Simulation summary

r²SCAN+D4 predicts that the (010) CsRbHOCl surface [No. 8] (12.9 Å thin film) has a theoretical band gap of 2.8 eV. hybrid DFT (HSE06) predicts that the (110) MgTiAuAg surface [No. 216] (11.4 Å thin film) has a theoretical band gap of 0.0 eV. hybrid DFT (HSE06) predicts that Pd5AgSn3 [No. 193] has a theoretical band gap of 0.0 eV. r²SCAN+rVV10 predicts that the (100) surface of La2YNi2B2N3 [I4/mmm] (7.3 Å film) has a theoretical band gap of 0.0 eV. hybrid DFT (HSE06) predicts that the (110) Ba3LaAg4 surface [No. 123] (8.3 Å thin film) has a theoretical band gap of 0.0 eV. DD-RSH-CAM predicts that CsRb2CrF6 [No. 225] has a theoretical band gap of 10.9 eV. hybrid DFT (HSE06) predicts that Co2NbGe2 [No. 139] has a theoretical band gap of 0.0 eV. hybrid DFT (HSE06) gives KGeH3 [No. 11] a theoretical band gap of 3.2 eV.